Simulation summary

Q: What does r²SCAN+rVV10 give for Mn2GaGe (space group I4mm)?
A: The magnetization M is 1.66 Bohr magnetons per atom.

Q: What does PBEsol+SOC give for CuSiO3 (space group Pmma) (+0.5% biaxial strain in the (001) plane) (remark: not the ground state)?
A: The magnetization M is 0.20 Bohr magnetons per atom.

Q: What does DFT (PBEsol) give for La2Co2RhNi (space group C2/m)?
A: The magnetization M is 0.19 Bohr magnetons per atom.

Task: estimate the AM05 result for Ba2LaRuO6 (space group P-1) (at 4 GPa) (remark: not the ground state).
Answer: magnetization M 0.30 Bohr magnetons per atom

Q: What does DFT (r2SCAN) give for SmIrPt (space group Imma)?
A: The magnetization M is 1.84 Bohr magnetons per atom.

Q: What does hybrid DFT (HSE06) give for SrIrFeGe2 (space group I-4m2) (remark: doubtful: the cells may be in different spin or electronic states, so their differences needn't come from the stated change)?
A: The magnetization M is 0.47 Bohr magnetons per atom.

Task: estimate the SCAN result for Co7Al (space group Fm-3m).
Answer: magnetization M 1.38 Bohr magnetons per atom

Task: estimate the LDA (VWN) result for antiperovskite Co3InN.
Answer: magnetization M 0.44 Bohr magnetons per atom